First-principles data

compound & case & theory & remark & energy of mixing from HfSTe and HfSSe as such sheets [meV/atom] \\
\hline
Hf$_{3}$S$_{3}$Te$_{2}$Se & freestanding sheet & revTPSS & doubtful: it includes the strain energy of another functional's geometry & 4.269 \\